{"compound": "an adlayer of (CH3)3CN on Si-terminated tetragonal WSi2(112)", "system": "1.24 nm² cell", "method": "optB88-vdW//rev-vdW-DF2", "remark": "not checked against measurements", "average formation energy per adsorbate at a coverage of 0.8 nm⁻², relative to gas-phase CH4, NH3 and H2 [eV]": 1.64, "average formation energy per adsorbate at a coverage of 1.6 nm⁻², relative to gas-phase CH4, NH3 and H2 [eV]": 1.66, "average formation energy per adsorbate at a coverage of 2.4 nm⁻², relative to gas-phase CH4, NH3 and H2 [eV]": 1.83, "average formation energy per adsorbate at a coverage of 3.2 nm⁻², relative to gas-phase CH4, NH3 and H2 [eV]": 1.91, "average formation energy per adsorbate at a coverage of 4.0 nm⁻², relative to gas-phase CH4, NH3 and H2 [eV]": 2.33}
{"compound": "a-InGaZnO4 functionalized with OH at 6.9 groups/nm²", "system": "surface O atom (bonded to H and In, and to Ga of the adsorbate; 0.1 Å above the adsorbate-free surface's top heavy atom) beside reacted GaMe3 (split into C2H6Ga (on O) and CH3 (on Ga)), θ = 0.86 nm⁻²", "method": "r2SCAN+rVV10", "remark": "one small patch, and a learned potential made the glass; the surface is metastable, as it has a lower form; other products may be lower", "d(O–H) [Å]": 0.96, "d(O–In) [Å]": 2.14, "O–Ga bond length to the adsorbate [Å]": 2.03}
{"compound": "gaseous GeF2(OH)", "system": "name: difluoro(hydroxo)germanium", "method": "PBE0-D3(BJ)//ωB97X-D3(BJ)", "remark": "not checked against measurements", "vertical ionization energy [eV]": 10.54, "adiabatic ionisation energy [eV]": 9.26, "electron affinity (vertical) [eV]": 2.35, "adiabatic EA [eV]": 3.21, "vertical detachment energy of the anion [eV]": 3.97}
{"compound": "tetragonal (P42/nmc) Hf0.5Zr0.5O2 doped with 18.8 at.% Si (cation basis)", "system": "fully relaxed Hf13Zr13Si6O64 supercell, one special quasi-random structure", "method": "HSE06", "remark": "not checked against measurements; the tetragonal cell is distorted, and is tetragonal only on average", "pseudocubic lattice parameter, shortest axis [Å]": 4.976, "intermediate pseudocubic lattice constant [Å]": 5.020, "longest pseudocubic lattice parameter [Å]": 5.262}
{"compound": "Mo self-diffusion along the coincidence interface of Mo(110) with N-terminated WC-type TaN(0001)", "system": "near-coincidence 15:14 cell, rotated through 0.4°, TaN layer under 1.4% and -0.7% in-plane strain", "method": "RPBE", "remark": "the same calculation in r2SCAN missed its lab check; an idealized interface; may depend on the cell's width", "activation energy difference relative to bulk diffusion, along the easiest direction [eV]": -0.90}
{"compound": "SiCl overlayer on CoSi2(110) with both Co and Si exposed", "system": "slab cell with a surface area of 1.21 nm²", "method": "RPBE//rev-vdW-DF2", "remark": "not checked against measurements; the surface itself rearranges; at best metastable in rev-vdW-DF2; a forced packing, past saturation", "average formation energy per adsorbate at a coverage of 10.7 nm⁻², relative to gas-phase SiH4, HCl and H2 [eV]": -0.37}
{"compound": "non-crystalline In–Ga–Zn oxide with [In]:[Ga]:[Zn] = 5:1:3", "system": "O atom (neighbours Zn at 2.02 Å (which has 4 O), Zn at 2.06 Å (4 O), In at 2.20 Å (6 O)), non-defective cell, melt-quench realization 3, spectrum broadened by 1 eV, photon energies calibrated using the experimental ZnO peak", "method": "r2SCAN with a full core hole", "remark": "such values missed their lab check; a learned potential made the glass", "X-ray absorption onset E_onset at the O K edge (0.25 Mb criterion) [eV]": 530.85, "normalized first moment of the O K-edge XAS spectrum over 528–548 eV [eV]": 538.22, "E_peak (O K-edge XAS, peak 1 of 3) [eV]": 533.1, "O K-edge XAS peak position (peak 2 of 3) [eV]": 536.6, "energy of the 3rd of 3 absorption maxima at the oxygen K edge [eV]": 541.1}
{"compound": "L10 CdPd", "method": "PBEsol + Boltzmann transport", "remark": "the same calculation in r2SCAN missed its lab check", "electrical resistivity due to phonon scattering at 295 K, current along a [micro-ohm cm]": 4.12, "ρ_c(295 K), phonon-limited [micro-ohm cm]": 2.07, "ρ_ph,avg at 295 K (average over directions) [micro-ohm cm]": 3.10}